Simulation summary

1. LiLa7Ni8O16(O2)8 (space group P1, No. 1): r²SCAN+U shear modulus 40 GPa, Young's modulus 104 GPa
2. Ti2TaNb2O7(PO4)3 (space group P1, No. 1): r²SCAN shear modulus 80 GPa, Young's modulus 196 GPa
3. CaAl2Se4 (space group I-4, No. 82): r²SCAN+rVV10 shear modulus 16 GPa, Young's modulus 41 GPa
4. ordered Mg0.5Cd0.5S (space group I-42d, No. 122): r²SCAN shear modulus 19 GPa, Young's modulus 52 GPa
5. Zr3TeO8 (space group P-1, No. 2): r²SCAN shear modulus 76 GPa, Young's modulus 192 GPa
6. NiGe(OH)6 (space group R-3, No. 148): r²SCAN+U shear modulus 64 GPa, Young's modulus 158 GPa
7. BaSi4O9 (space group Ama2, No. 40): r²SCAN shear modulus 35 GPa, Young's modulus 85 GPa
8. LiZnBeAlSe4 (space group Pc, No. 7): r²SCAN+rVV10 shear modulus 28 GPa, Young's modulus 73 GPa
9. NiB32As32 (space group P-43m, No. 215): r²SCAN shear modulus 127 GPa, Young's modulus 294 GPa
10. Ca2HfO4 (space group P4122, No. 91): r²SCAN shear modulus 46 GPa, Young's modulus 123 GPa
11. NaAlGeSe4 (space group I-4, No. 82): r²SCAN+rVV10 shear modulus 8 GPa, Young's modulus 22 GPa
12. Ca2B2O5 (space group P-1, No. 2): r²SCAN shear modulus 39 GPa, Young's modulus 103 GPa